| Formula | Symmetry | Theory | Result |
|---|---|---|---|
| orthorhombic SrAg3Al2 | Cmcm | r²SCAN | imaginary part of the interband dielectric function at 3 eV 10; imaginary part of the interband dielectric function at 5 eV 4.4 |
| monoclinic K3La(PO4)2 | P21/m | r²SCAN | shear modulus μ 24.9 GPa; Young's modulus E 65.0 GPa; Poisson's ratio ν 0.31; theoretical density 3.62 g/cm^3; bulk modulus under hydrostatic loading 54.9 GPa; universal anisotropic index 1.1 |
| rhombohedral Ni3Au2In2 | R-3m | r²SCAN | λ_dip (reflectance) 520 nm; minimum reflectance of the dip 42 % |
| monoclinic Ba2TiS4 | P21/m | r2SCAN+rVV10 shifted to the HSE06 gap | n_∞ 2.29; high-frequency dielectric constant ε_∞ 5.24; n at 589 nm 2.43; long-wavelength birefringence 0.011; refractive-index anisotropy at 589 nm 0.026; Abbe no. 12 |